BN (F-43m, no. 216), Mn substitutional on B (Mn(B)), charge +1, spin 1/2, about D2d symmetry, nucleus: B with 4 N at 1.54 to 1.57 Å, 2.61 Å from the atom with the most spin, mean of 4 alike by r2SCAN on HSE06 geometries -> ¹¹B nuclear quadrupole coupling eQV_zz/h 0.53 MHz, ∫(ρ↑ − ρ↓) dV over the atom's Voronoi cell 0.012 electrons